crystal & symmetry & system & theory & result \\
\hline
NiPdSi2 & #26 & on the lattice of CoNiSi2 & PBEsol & DOS near EF (about ±0.2 eV) 0.256 states/eV per atom \\
GePt3S4 & #47 & - & LDA & DOS near EF (about ±0.2 eV) 0.198 states/eV per atom \\
Ti2SnSrO6 & #123 & at 4 GPa & SevenNet-0+D3(BJ) (machine-learned potential) & cell volume per atom 12 Å³/atom \\
ZnCa2P2 & #139 & - & PBEsol+D3(BJ) & stiffness matrix element C11 94.84 GPa; stiffness matrix element C12 45.20 GPa; stiffness matrix element C13 3.09 GPa; stiffness matrix element C33 109.9 GPa; stiffness matrix element C44 -31.49 GPa \\
Hg8Te3Se2S3 & #99 & - & PBE & DOS near EF (about ±0.4 eV) 0.432 states/eV per atom \\
CsCl-type GaRu & - & - & PBEsol & compression modulus 228 GPa \\
TaTiSr2O6 & #123 & - & WC & DOS near EF (about ±0.2 eV) 0.198 states/eV per atom \\
LiAgCl2 & #166 & - & PET-MAD-S 1.6 (machine-learned potential) & formation enthalpy -1.4 eV atom⁻¹ \\